| Crystal | Space group | System | Functional | Remark | Result |
|---|---|---|---|---|---|
| clean (0001) facet of Ru | - | HfI4 adsorbed on a full inhibitor layer of 3-hexyne (bound by hexyne → C6H9* + ½ H2; 3.2 per nm²), 1.57 nm² periodic slab model | r²SCAN+rVV10 | not checked against measurements | ΔE_ads for the molecularly adsorbed state (negative = stable) -0.59 eV |
| am-SiO2 with a surface concentration of 4.1 Si-CH3 moieties per nm² | - | O atom (in C7H6O; bonded to C, and to Si of the surface) of reacted benzaldehyde (turned into C8H9O (with CH3 from the slab, on Si)), θ = 0.69 nm⁻² | r²SCAN on r²SCAN+rVV10 geometries | one small patch, and a learned potential made the glass; other products may be lower | atoms-in-molecules (AIM) charge on O in the ground state -1.40 e; Bader charge on core-ionised O, counting the hole's positive charge -0.79 e; core-hole-induced increase in the adsorbate's Bader electron count (overestimates CT) 0.31 |
| the gas-phase dissociative electron attachment e⁻ + SiCl3(NHMe) → SiCl3⁻ + NHMe | - | - | PBE0-D3(BJ)//ωB97X-D3(BJ) | not checked against measurements | minimum energy thermochemically required for the reaction at 0 K 1.43 eV |
| bare Co(0001) | - | B atom (in B2H5; bonded to 3 H and B, and to 3 Co of the surface; one of 2 alike) of reacted B2H6 (split into B2H5 (on Co) and H (on Co)), coverage 1.19 per nm² | r²SCAN on r²SCAN+rVV10 geometries | other products may be lower | atoms-in-molecules (AIM) charge on B in the ground state 1.16 e; Bader charge on core-ionised B, counting the hole's positive charge -0.49 e; core-hole-induced increase in the adsorbate's Bader electron count (overestimates CT) 0.92; spread of initial-state B 1s binding-energy shifts over like sites (maximum minus minimum) 0.08 eV |
| Al(CH3CH(CH3)O)Cl adsorbed on Al-terminated Al3Ti(110) | - | - | optB88-vdW//rev-vdW-DF2 | the same calculation in rev-vdW-DF2 missed its lab check | ΔEf (vs. Al(s), CH4(g), H2O(g), HCl(g), H2(g)) -1.92 eV |
| wurtzite ZnO | - | vacant zinc site (Va_Zn), charge 0, spin 1, about Cs symmetry, nucleus: Zn with 4 O at 1.94 to 2.00 Å, 2.0 Å from the atom with the most spin, mean of 2 alike, the higher in isotropic coupling's size of 2 such | DFT-HSE06 | - | eQV_zz/h (⁶⁷Zn) 16.7 MHz; nuclear quadrupole coupling asymmetry η 0.33; net spin within the atom's Voronoi cell 0.006 electrons; s-orbital spin population in the atom's PAW sphere -0.005 electrons; p-orbital spin population in the atom's PAW sphere -0.006 electrons; Nd↑ − Nd↓ in the atom's PAW sphere 0.017 electrons |
| bare W(110) | - | reaction HfCp(OMe)3 → C8H13HfO3* + H* (by C-H scission; HfCp(OMe)3 = (cyclopentadienyl)trimethoxohafnium) at a full inhibitor layer of acetic acid (bound by AcOH → C2H3O2* + ½ H2; 7.4 per nm²), less one molecule per cell,, 1.48 nm² cell | r²SCAN+rVV10 | - | net Bader charge of the reacting W atom at the TS 0.29 e; net Bader charge of the reacting C atom at the TS 0.35 e; net Bader charge of the reacting H atom at the TS -0.28 e |
| clean (110) facet of Mo | - | reaction C5H13O2Si* + H2O → C5H14O2Si + OH* at a full inhibitor layer of trimethoxy(propyl)silane (bound by Si(nPr)(OMe)3 → SiC5H13O2* + CH2O* + ½ H2; 2.0 per nm²), 1.54 nm² surface unit cell, gas-phase pressure of 10 Pa | transition-state theory on optB88-vdW//r²SCAN+rVV10 | r2SCAN+rVV10 missed its lab check on layers' densities and losses; other bonds change too; the loss may only thin the layer; the saddle may be that of another motion | log10 of the net turnover frequency in s⁻¹ at 150 °C, neglecting competing reactions -7.1; log10 of the net turnover frequency in s⁻¹ at 250 °C, neglecting competing reactions -2.9; log10 of the net turnover frequency in s⁻¹ at 350 °C, neglecting competing reactions -0.2; log10 of the net turnover frequency in s⁻¹ at 450 °C, neglecting competing reactions 1.1 |
| amorphous gallium-zinc oxide (1:1 Ga:Zn) | - | H atom (neighbours Zn at 1.58 Å (which has 3 O), Zn at 1.71 Å (4 O); nearest O at 2.51 and 2.73 Å) at an O vacancy holding one H (charge 0; as H on metal; the missing O was bonded to 1 Ga and 2 Zn; nearest metals Zn at 1.5 Å, Zn at 2.1 Å, Ga at 2.7 Å, Ga at 3.0 Å and Ga at 3.4 Å) | HSE06 on r²SCAN geometries | a learned potential made the glass; this form is never the stable one in HSE06 | s-orbital spin population in the atom's PAW sphere 0.002 electrons |
| gas-phase dissociative electron attachment e⁻ + Ta(OMe)5 → Ta(OMe)4⁻ + OCH3 | - | - | r²SCAN-D4//ωB97X-D3(BJ) | not checked against measurements | minimum energy thermochemically required for the reaction at 0 K 3.75 eV |
| SiH3Cl_ad → SiH3_ad + Cl_ad on RhSi(011) (MnP-type, Si-terminated, axes b < a < c) | - | - | harmonic transition-state theory on optB88-vdW//rev-vdW-DF2 | the same calculation in rev-vdW-DF2 missed its lab check on barriers; the saddle is mainly another motion than the bond's breaking | log10(kf/s⁻¹) at 200 °C 12.1; log10(kf/s⁻¹) at 300 °C 12.1; log10(kf/s⁻¹) at 400 °C 12.1; base-10 logarithm of the per-site reverse rate constant in s⁻¹ at 300 °C and unit coverages 2.7; log10 of the reaction probability per gas-surface collision at 300 °C -0.1 |
| amorphous phase of In-Ga-Zn-O with 4:2:3 cation stoichiometry | - | O atom (bonded to 1 In, 1 Ga and 1 Zn at 1.83 to 2.03 Å), quenched, defect-free, sample ID 4 | HSE06 on r²SCAN geometries | such values missed their lab check; a learned potential made the glass | C_Q (e²qQ/h) of ¹⁷O 4.29 MHz |
| amorphous indium-zinc oxide (1:1 In:Zn) | - | In atom (neighbours O at 2.01, 2.07, 2.11 and 2.14 Å; nearest metal In at 3.14 Å; 2.53 Å from the defect) at an O vacancy (charge +1; the missing O was bonded to 3 In and 1 Zn; nearest metals In at 2.1 Å, In at 2.5 Å, Zn at 2.6 Å, In at 2.9 Å and Zn at 3.4 Å) | LAK on r²SCAN geometries | not checked against measurements; a learned potential made the glass; it may ionize in a larger cell; the isotropic part lacks core polarization; this form is never the stable one in HSE06 | Fermi contact term for ¹¹⁵In 206 MHz; ¹¹⁵In HFCC (smallest-magnitude principal component) 188 MHz; intermediate-magnitude principal value of the ¹¹⁵In hyperfine tensor 193 MHz; principal value of A(¹¹⁵In) with the largest magnitude 237 MHz |
| one V atom on free-standing monolayer h-BN with a single N vacancy | - | - | r²SCAN+rVV10 | this method missed its lab check; the top is a crossing of two electronic states | saddle-point energy for permeation relative to the free atom -0.88 eV; relative energy of the pass-through transition state (zero: V atom in its bulk) 4.04 eV; energy difference between the penetration transition state and an adatom on the pristine sheet, positive if the transition state is higher -0.21 eV |
| reaction [InCl2(H2O)4]⁺ (octahedral, singlet) → [InCl2(H2O)3]⁺ (trigonal bipyramidal, singlet) in water | - | balancing H2O in the liquid state | r²SCAN-D4/SMD//B3LYP-D4 with no outer waters | not checked against measurements | standard Gibbs energy difference (products − reactants) at 25 °C 25.8 kJ/mol |
| hydrogenated amorphous silicon, with 10% H (modelled as H12Si108) | - | reaction Si-Si + H2O → Si-OH + H-Si of one molecule with one Si-Si bond, at one 2.43 Å bond picked for a low transition state and for a low product, with the attacked Si bonded to 4 Si, and the leaving Si to 4 Si at angles of 62°, 91° and 119° to the bond, with the molecule beside it, before it reacts | r²SCAN+rVV10 | a learned potential made the glass | net Bader charge of the silicon atom under attack -0.22 e; Bader effective charge of the departing Si atom -0.06 e; net atomic charge of the molecule's O from Bader analysis -1.26 e; AIM charge on the hydrogen atom being transferred 0.57 e |
| the reaction SiHI3* → SiI3* + H* on Si-terminated C49-TiSi2(021) (axes a < c < b) | - | - | harmonic transition-state theory on optB88-vdW//rev-vdW-DF2 | the same calculation in rev-vdW-DF2 missed its lab check on barriers; the surface itself rearranges; an adsorbate has partly split | base-10 logarithm of the per-site reverse rate constant in s⁻¹ at 300 °C and unit coverages 2.5 |
| amorphous phase of In-Ga-Zn-O with 1:2:1 cation stoichiometry | - | In atom (bonded to 5 O; 1.80 Å from the defect) at an O vacancy (charge +2; the missing O was bonded to 1 In and 2 Ga; nearest metals In at 1.8 Å, Ga at 1.9 Å, Ga at 2.2 Å, Ga at 3.5 Å and Zn at 3.7 Å) | LAK on r²SCAN geometries | such values missed their lab check, which had only other elements; a learned potential made the glass; includes a lasting rearrangement of the glass | nuclear quadrupole interaction constant C_Q(¹¹⁵In) 157 MHz |
| intermediate complex in the ligand exchange TiI4 + Al(CH3)3 → Ti(CH3)I3 + Al(CH3)2I in the gas phase | - | spin multiplicity 1, containing both the breaking and the forming bonds | PBE0-D3(BJ)//ωB97X-D3(BJ) | not checked against measurements | H_rel (298 K, separated reactants as zero) -31.2 kJ/mol |
| LuNi2 Laves phase | Fd-3m | r2SCAN structure | DFT-PBEsol | - | ρ₀λ product (constant mean free path approximation) 15.7 ×10⁻¹⁶ Ω m² |
| a-HfO2 surface, no adsorbates | - | top Hf atom (originally bonded to 5 O) carrying 4 CF3COO (the surface has 4 H on its O atoms), in-plane supercell area: 1.19 nm2 | r²SCAN+rVV10 | a state may be metastable; crowded by its periodic images; one patch of a glass that a learned potential made | atoms-in-molecules (AIM) Bader charge of Hf 2.74 e; total Bader charge on the ligands -3.09 e; distance the Hf atom is displaced outwards 2.17 Å; bond length from the Hf atom to its nearest bonded surface atom 1.99 Å; number of surface bonds retained by the Hf atom 2 |
| amorphous phase of In-Ga-Zn-O with 4:1:1 cation stoichiometry | - | In atom (bonded to 6 O; 3.75 Å from the defect) at an O vacancy holding one H (charge -1; as H on metal; the missing O was bonded to 3 In and 1 Zn; nearest metals Zn at 1.6 Å, In at 2.1 Å, In at 2.2 Å, In at 3.6 Å and In at 3.7 Å) | DFT-r2SCAN | not checked against measurements; a learned potential made the glass; it may ionize in a larger cell; metals trap two of the electrons, and in HSE06 such forms are almost never as stable as charge +1; includes a lasting rearrangement of the glass; without the cell's charged background, about 0.2 eV higher per unit of positive charge; with the core hole its sign may differ | initial-state In 1s core-level shift (CLS) from the mean In binding energy in the defect-free film 0.14 eV; initial-state contribution to the In 1s binding energy shift, referenced to the same atom with no defect present -0.01 eV |
| amorphous phase of In-Ga-Zn-O with 1:3:2 cation stoichiometry | - | Ga atom (bonded to 3 O and 1 H; to 4 O without the defect; 1.72 Å from the defect) at an O vacancy holding one H (charge +1; as H on metal; the missing O was bonded to 2 Ga and 1 Zn; nearest metals Ga at 2.0 Å, Ga at 2.0 Å, Zn at 2.9 Å, Ga at 3.2 Å and Ga at 3.3 Å) | LAK on r²SCAN geometries | such values missed their lab check; a learned potential made the glass | NQCC C_Q for Ga-71 23.8 MHz |
| surface reaction CH4* → CH3* + H* on the Al-terminated γ-TiAl(110) surface | - | - | r²SCAN+rVV10//rev-vdW-DF2 | the same calculation in rev-vdW-DF2 missed its lab check; the slab's lower magnetic state isn't used | forward activation barrier from the adsorbed reactant 1.52 eV; transition-state energy relative to the gas-phase reactant 1.41 eV |
| ZrO2, tetragonal, S.G. P42/nmc, cation sites 3.12% Y and 3.12% V | - | stress-free, Zr30YVO64 SQS supercell, one configuration | r²SCAN+rVV10 | - | effective coordination number of oxygen 3.2; average bond distance of O to its bonded neighbors 2.129 Å |
| rutile SnO2 | #136 | vacancy on the O sublattice, direction-averaged, q = +2, n_def = 1e20 cm⁻³, carrier-phonon scattering not included | PBEsol (partly with r²SCAN force constants) + T-matrix and Boltzmann transport | the same calculation in r2SCAN missed its lab check on dopants that give free carriers; the defect's scattering is probably a little low; a lower structure may have been missed; this charge state may not be the stable one | relative reduction in κph (300 K) 27 %; Δ(1/κ) at 300 K 9.5 m K/kW |
| single Co atom inserted into an organosilicate glass network (SiCOH) with a 2:3 ratio of methyl groups to Si atoms | - | q = +1, cell-to-cell mean | DFT-r2SCAN | the glass is a bond-switching model | Bader charge on the cobalt (Co) atom before migration 0.81 e; total spin moment at the initial state (IS) of the hop 2 Bohr magnetons; nearest-neighbor distance of Co in the initial state of migration 2.02 Å; distortion energy of the amorphous matrix in the initial state of migration 0.57 eV |
| amorphous phase of In-Ga-Zn-O with 1:1:4 cation stoichiometry | - | Ga atom (bonded to 4 O at 1.81 to 1.87 Å) (the lower in coupling of 2 such), quenched, defect-free, sample ID 3 | HSE06 on r²SCAN geometries | such values missed their lab check; a learned potential made the glass | NQCC C_Q for Ga-71 -11.4 MHz |
| amorphous Y2O3 film on amorphous SiO2 | - | Si atom (bonded to 4 O at 1.60 to 1.61 Å; 5.7 Å into the amorphous SiO2 from the interface) in a stack | DFT-HSE06 | one small model of the interface | IAO atomic charge of silicon in the electronic ground state 1.84 e |
| gas-phase ion-pair formation e⁻ + GeH3Ph → GeH3⁻ + Ph⁺ + e⁻ | - | - | B2GP-PLYP-D3(BJ)//ωB97X-D3(BJ) | not checked against measurements | minimum energy thermochemically required for the reaction at 0 K 10.45 eV |
| Si(OEt)4 adsorbed on Ge(100)-(2×1), with one H on each dimer atom | - | associative (non-dissociative) adsorption at 0.78 nm⁻² | r²SCAN+rVV10 | - | E_def(surface) 0.00 eV; deformation energy of the adsorbate 0.03 eV; interaction energy (E_int) of the distorted fragments, adsorbate and surface -0.58 eV; adsorption energy contribution from nonlocal vdW correlation -0.45 eV |
| isolated Co atom on unsupported graphene with a divacancy whose rim has 4 C sites occupied by O | - | - | HSE06+rVV10 on r²SCAN+rVV10 geometries | the same calculation in r2SCAN+rVV10 missed its lab check | E_sheet + E_free atom − E_sheet+atom at the most stable site 1.08 eV; ΔE at the most stable site, relative to an adatom on the defect-free sheet -0.81 eV |